First-principles data

## BeZnS2 in Pmn21, (010) surface, 21.7 Å film
HSE12s results
ionisation energy: 6.7 eV

## Sc2HfGa, (110) film, about 9 Å thick (on the ordered crystal's own axes), with In for the outermost Ga
PBEsol results
nearest-neighbor distance averaged over all atoms: 2.912 Å
thickness excluding van der Waals radii: 7.355 Å
shortest interatomic distance between a substituted site and the remainder of the film: 2.972 Å